formula, case, method, remark, result
amorphous HfO2 with 6.7 OH per nm², "F atom (bonded to Hf of the surface) of reacted ClF3 (split into ClF (with no bond to the surface) and 2 × F (on Hf)), coverage 0.84 per nm²", HSE06 ΔSCF on r2SCAN+rVV10 geometries, "its lab check passed, but had no case like this; one small patch, and a learned potential made the glass; other products may be lower", binding energy Eb of the fluorine 1s level with respect to the vacuum level of the surface without adsorbates (calibrated to one measured line) 688.09 eV
the gas-phase dissociation NbCl5(NH3) → NbCl5 + NH3, -, PBE0-D3(BJ)//ωB97X-D3(BJ), not checked against measurements, bond dissociation energy at 0 K 1.07 eV
"freestanding Hf₀.₅Zr₀.₅O₂ membrane with (100) faces and 6 cation layers, derived from the monoclinic P21/c polymorph", "Hf and Zr ordered in alternating planes, 1 × (O → NH) per face per 27 Å² surface cell", r2SCAN+rVV10, not checked against measurements, "average bond length of 2-fold coordinated surface O 1.99 angstrom; mean Bader charge of 2-coordinate oxygen at the surface -1.24 e; average bond length of 4-fold coordinated surface O 2.23 angstrom; mean Bader charge of 4-coordinate oxygen at the surface -1.38 e; mean surface M–(μ_2-OH) distance 2.15 angstrom; avg. OH Bader charge (at the surface, bound to 2 cations) -0.69 e"
"Ru(0001), with a quarter layer of O in hcp hollows (2×2)", "Si atom (in ClHSi; bonded to H and Cl, and to O and Ru of the surface) of reacted SiH2Cl2 (split into ClHSi (on O and Ru), H (on Ru) and Cl (on Ru)), coverage 0.99 per nm²", PBEsol ΔSCF on r2SCAN+rVV10 geometries, "its lab check passed, but had no case like this; other products may be lower", Si 2p3/2 core-electron binding energy (CEBE) from EF on a scale anchored to one measured line 100.46 eV